{"compound": "alpha-Al2O3", "space_group": "R-3c", "system": "In on Al's site, net spin 1 μB at charge -1 and 0 μB at charge -2", "method": "DFT-r2SCAN", "remark": "one charge is never the lowest (negative U); such values missed their lab check", "emission width at 0 K (hole capture at charge -2) [eV]": 0.67}